Simulation summary

1. Si(001) + 1 P + 2 H − 2 Si (structure 929182): PBEsol E − E_start -0.16 eV